With transition-state theory on rev-vdW-DF2//r2SCAN+rVV10, we obtain for the reaction [C4H10O3Si]H* + Ru(EtCp)2 → [C4H10O3Si]Ru(EtCp)* + EtCpH (Ru(EtCp)2 = bis(ethylcyclopentadienyl)ruthenium) at a full inhibitor layer of butyltrihydroxysilane (bound by Si(nBu)(OH)3 → SiC4H11O3* + ½ H2; 5.6 per nm²), less one molecule per cell, on bare TiN(100) surface (1.78 nm² periodic slab, gas held at 10 Pa) (remark: not checked against measurements; from a constrained structure, not a true saddle; with estimated vibrations) a Arrhenius activation energy of the reaction from the adsorbed state (250 °C) of 6.13 eV, a log10 of the rate constant of the reaction from the adsorbed state in s⁻¹ (250 °C) of -45.6 and a log10 of the reaction probability per collision (250 °C) of -59.2.

With HSE06 hybrid DFT, we obtain for a substitutional nitrogen impurity (N_O) in an amorphous oxide of Ga and Zn in the atomic ratio 1:5 (O site originally coordinated by Ga (1.82 Å) and three Zn (1.96, 2.02 and 2.38 Å)) (remark: a learned potential made the glass; not checked against measurements, and a related check on crystals missed; a single hole may be bound too weakly; one site in one model) an effective correlation energy U of 0.28 eV.

Calculations on single Cs adatom on a free-standing h-BN monolayer containing a single B vacancy with r2SCAN+rVV10 (remark: this method missed its lab check) yield a binding energy (at its deepest site, against the free atom, positive if bound) of 4.29 eV, an energy relative to the free atom (at the transition state for passing through) of 3.81 eV, an energy relative to bulk Cs (at its deepest site) of -3.51 eV, an energy relative to bulk Cs (at the transition state for passing through) of 4.59 eV, an energy relative to an adatom on the pristine sheet (at its deepest site) of -4.01 eV and an energy relative to an adatom on the pristine sheet (at the transition state for passing through) of 4.09 eV.

With harmonic transition-state theory on RPBE//rev-vdW-DF2, we obtain for the reaction IrF6* + SiI3* → IrF5* + SiFI3* on Si-terminated IrSi(011) (axes b < a < c) (remark: only an estimate, as no saddle converged) a log10 of the forward rate constant in s⁻¹ (200 °C, per site at unit coverages) of -19.8, a log10 of the forward rate constant in s⁻¹ (300 °C, per site at unit coverages) of -13.9, a log10 of the forward rate constant in s⁻¹ (400 °C, per site at unit coverages) of -9.8 and a log10 of the backward rate constant in s⁻¹ (300 °C, per site at unit coverages) of -19.6.

Calculations on an O atom (in Cl2HHfO; bonded to H and Hf; accepting an H bond from O) of the adsorbed product of the step O-HfCl3* + H2O → O-HfCl2(OH)* + HCl (earlier: HfCl4 binds at O-H and loses Cl as HCl) on (101)-oriented α-cristobalite SiO2 with a single-silanol surface concentration of 4.9 × 10¹⁴ cm⁻² (surface coverage 0.61 nm⁻²) with r2SCAN+rVV10 (remark: the product may have lower forms) yield a bond length O-H of 0.96 Å, a bond length O-Hf of 1.99 Å, a hydrogen-bond length from H to its acceptor (accepted from O) of 1.78 Å and a height above the adsorbate-free surface's top heavy atom of 1.4 Å.

With DD-r2SCAN, we obtain for a V(Al) center in aluminum nitride (M_tot = 2 μ_B at q = -1, M_tot = 1 μ_B at q = -2) a transition level above valence band (-1/-2) of 2.96 eV and a transition level below conduction band (-1/-2) of 3.69 eV.

With r2SCAN meta-GGA, we obtain for an O atom (bonded to 2 In, 1 Ga and 1 Zn; 3.04 Å from the defect) at an O vacancy holding one H (charge -1; as H on metal; the missing O was bonded to 2 In and 1 Ga; nearest metals Zn at 1.7 Å, In at 2.0 Å, In at 2.5 Å, Zn at 3.0 Å and Ga at 3.5 Å) in a-InGaZnO4 (cooling rate 270 K/ps) (remark: not checked against measurements; a learned potential made the glass; it may ionize in a larger cell; metals trap two of the electrons, and in HSE06 such forms are almost never as stable as charge +1; without the cell's charged background, about 0.2 eV higher per unit of positive charge; with the core hole its sign may differ) an initial-state O 1s binding-energy shift (relative to its element's mean in the defect-free film) of -0.03 eV and an initial-state O 1s binding-energy shift (relative to the same atom without the defect) of -0.17 eV.

With PBEsol ΔSCF on r2SCAN+rVV10 geometries, we obtain for a surface O atom (bonded to 2 Hf, and to Mo of the adsorbate; 0.4 Å below the adsorbate-free surface's top heavy atom) beside the adsorbed product of the step N-H* + MoO2Cl2 → N-MoO2Cl* + HCl on aminated monoclinic HfO2(001) (bridging NH2: 3.8 nm⁻², bridging OH: 3.8 nm⁻²) (surface coverage 0.95 nm⁻²) (remark: its lab check passed, but had no case like this; the surface is metastable, as it has a lower form; the product may have lower forms) a core-level O 1s binding energy (from the vacuum level of the adsorbate-free surface, calibrated to one measured line) of 535.14 eV and a core-level O 1s binding-energy shift (relative to the substrate's own line) of 0.33 eV.

With r2SCAN + Boltzmann transport with electron-phonon scattering, we obtain for the zirconium titanium oxide ZrTi2O [Cmmm, orthorhombic] (unit cell chosen so that c < a < b) (remark: this method missed its lab check on Hall coefficients for a constant mean free path) an ordinary weak-field Hall coefficient at 295 K (negative if electron-like) (field along a) of -0.941 ×10⁻¹⁰ m³/C, an ordinary weak-field Hall coefficient at 295 K (negative if electron-like) (field along b) of 1.76 ×10⁻¹⁰ m³/C, an ordinary weak-field Hall coefficient at 295 K (negative if electron-like) (field along c) of -3.09 ×10⁻¹⁰ m³/C, an ordinary weak-field Hall coefficient at 295 K (negative if electron-like) (averaged over directions) of -0.755 ×10⁻¹⁰ m³/C and a phonon-limited Hall mobility at 295 K (from the means over directions) of 2.6 cm²/(V s).

With transition-state theory on r2SCAN+rVV10 (no better than guessing on published processes), we obtain for the initial uptake of (2,4-dimethylpentadienyl)(ethylcyclopentadienyl)ruthenium after the inhibitor bis(dimethylamino)dimethylsilane (100 Pa; a layer with a one-molecule gap in each cell wherever it stays) on bare TiN(100) versus amorphous SiO2 with 4.1 OH per nm² (precursor at 10 Pa) (remark: this method missed its lab check on sticking probabilities; first steps on ideal surfaces, not a film's selectivity; one patch of a glass that a learned potential made; the limits are for a further step that takes 1 s or no time; the slab has a lower form; this approach missed its lab check on selectivity; uptake on SiO2 is rough; uptake on TiN(100) is rough) a lower limit of log10 of the uptake rate on TiN(100) over that on SiO2 (350 °C) of 0.2 and a upper limit of log10 of the uptake rate on TiN(100) over that on SiO2 (350 °C) of 4.0.

Calculations on solid Zr2(C6H18N4Si)2(NMe2)4 (C6H18N4Si has SMILES CN(C)[Si]([N-2])(N(C)C)N(C)C) (molecular crystal, space group C2/c, Z = 2 in the primitive cell) with rev-vdW-DF2 yield a mean Zr-N bond length of 2.195 Å, a mean bridged Zr-Zr distance of 3.197 Å, a shortest intermolecular H-H contact of 2.20 Å, a shortest intermolecular C-H contact of 2.79 Å and a shortest intermolecular N-H contact of 2.84 Å.

Calculations on Ru(hcp)(0001) / a-Ti3SiN4, about 10 Å, melt-quenched / Ru(hcp)(0001) (lowest-energy structure of 3 small-cell samples, stack written from bottom to top, close-packed directions parallel) with DFT (PBEsol) (remark: the same calculation in r2SCAN missed its lab check; a learned potential made the glass) yield a rigid work of separation (at the weakest rigid cut) of 3.93 J/m², a relaxed work of separation (at the weakest rigid cut) of 2.94 J/m², a rigid work of separation (between the lower Ru and the Ti3SiN4) of 3.93 J/m² and a rigid work of separation (between the Ti3SiN4 and the upper Ru) of 4.39 J/m².

With r2SCAN+rVV10, we obtain for wurtzite AlN with substitutional Ca (8.33% of cations) and substitutional O (8.33% of anions) (fully relaxed, single Al44Ca4N44O4 SQS, single domain) (remark: not checked against measurements) an elastic constant C11 of 356 GPa, an elastic constant C12 of 142 GPa, an elastic constant C13 of 110 GPa, an elastic constant C33 of 319 GPa and an elastic constant C44 of 107 GPa.

With B2GP-PLYP-D3(BJ)//ωB97X-D3(BJ), we obtain for fragmentation of a free Cu(C2H4) molecule into C2H4⁺ + Cu⁻ by inelastic electron scattering (remark: not checked against measurements) a thermochemical threshold energy at 0 K of 9.44 eV.

With ωB97X-D3(BJ), we obtain for gaseous TaI4⁻ (triplet, anion of: tantalum tetraiodide) a zero-point energy of 0.061 eV, a lowest harmonic wavenumber of 26 cm-1 and a highest harmonic wavenumber of 211 cm-1.

Calculations on a nearest-neighbor H(i)–N(O) pair in anatase (titanium dioxide) (charge +1, spin 1/2, about Cs symmetry, nucleus: O with 3 Ti at 1.93 to 1.98 Å, 3.09 Å from the atom with the most spin) with HSE06 hybrid DFT (remark: this charge is never the stable one) yield a principal ¹⁷O hyperfine value (smallest in size) of -0.17 MHz, a principal ¹⁷O hyperfine value (middle in size) of -0.35 MHz, a principal ¹⁷O hyperfine value (largest in size) of -4.48 MHz and a core-polarization part of the isotropic ¹⁷O hyperfine coupling of 1.05 MHz.